Calculated properties

PtCuSn6 (R-3) was studied in DFT-LDA, where its calculated band-gap energy equals 0.00 eV.
Within r²SCAN, La2CrIr3P4 (P-4m2) is found to have an average volume per atom of 17.2 Å³/atom.
LaY<sub>3</sub>Co<sub>2</sub>In<sub>2</sub> (Cm, No. 8) was studied in r²SCAN, where its cell parameter a equals 14.99 Å, its cell length b equals 3.725 Å, its cell parameter along the c axis equals 7.068 Å, its crystal density equals 6.345 g/cm^3, its avg. NN distance r<sub>NN</sub> equals 2.637 Å and its β (conventional cell) equals 92.57 °.
Within HSE06+D3, CO<sub>2</sub> (R-3c, No. 167) (P = 1 GPa) is found to have a calculated minimum vertical band gap of 8.575 eV and a reciprocal of the direction-averaged inverse hole effective mass of 4.283 mₑ.
CoPd4Al5 (P4/mmm) was studied in MS-B86bl (remark: doubtful: it includes the strain energy of another functional's geometry), where its ΔH<sub>f</sub> equals -0.89 eV per atom.
Li3BiS4 (I4/mmm) was studied in r²SCAN, where its crystal density equals 3.989 g/cm^3, its avg. NN distance r<sub>NN</sub> equals 2.605 Å, its cell parameter a equals 5.337 Å, its cell parameter along the c axis equals 10.46 Å and its average distance from the S site to its 6 nearest neighbors equals 2.651 Å.
Within PET-OMAD-S (machine-learned potential), cubic CsPbCl<sub>3</sub> (Pm-3m, No. 221) (+2% uniaxial deformation along [110]) is found to have a strain energy of 0.699 meV per atom and a uniaxial stress (tension positive) of 0.307 GPa.
Within mBEEF, ZrIr<sub>3</sub>Ge<sub>2</sub>Si<sub>2</sub> (Pm, No. 6) is found to have a near-Fermi-level density of states (DOS, window half-width ≈ 0.2 eV) of 0.427 states/eV per atom.
Within CHGNet 0.3.0 (machine-learned potential), TaZrTi<sub>2</sub>O<sub>8</sub> (P422, No. 89) is found to have an average volume per atom of 10.6 Å³/atom.
Within r²SCAN, Nb2Ru5Al (Pmmm) is found to have a near-Fermi-level density of states (DOS, window half-width ≈ 0.2 eV) of 0.850 states/eV per atom.
cubic perovskite TlMnCl3 (Pm-3m) was studied in HSE, where its largest atomic spin magnetic moment equals 4.528 μB. Experiment gives TlMnCl3 (phase not stated) an ordered moment of 4.7 μB (for Mn, 4.2 K, neutron diffraction).
Within OFR2, CaSb<sub>2</sub>RuO<sub>6</sub> (R3, No. 146) (-1.5% uniaxial deformation along [0001]) is found to have a near-Fermi-level density of states (DOS, window half-width ≈ 0.2 eV) of 0.399 states/eV per atom, a spin polarization near E<sub>F</sub> of -98.02 % and a largest atomic spin magnetic moment of 1.300 μB.
CoBiO<sub>3</sub> (Pm-3m, No. 221) was studied in GGA-PBEsol (remark: doubtful), where its average volume per atom equals 10.7 Å³/atom.
Nb<sub>3</sub>Mo<sub>3</sub>GaGe (R3, No. 146) (same cell size and shape as Nb<sub>3</sub>Mo<sub>3</sub>SnGe) was studied in PET-OMAD-S (machine-learned potential), where its second-order elastic constant C<sub>44</sub> equals 83.96 GPa, its Poisson's ratio (Voigt–Reuss–Hill average) equals 0.293, its isotropic aggregate V<sub>P</sub> equals 5.406 km/s, its transverse sound velocity v<sub>t</sub> of the polycrystalline aggregate equals 2.924 km/s and its θ<sub>D</sub> from elastic constants equals 382.0 K.
Within SevenNet-0 (machine-learned potential), Y<sub>2</sub>CoMnCSi<sub>2</sub> (Cm, No. 8) (-2% uniaxial deformation along [001]) is found to have an average volume per atom of 15.7 Å³/atom.
Within WC+SOC, Np<sub>2</sub>Rh<sub>2</sub>In (P4/mbm, No. 127) is found to have a near-Fermi-level density of states (DOS, window half-width ≈ 0.2 eV) of 2.291 states/eV per atom and a largest atomic spin magnetic moment of 2.706 μB.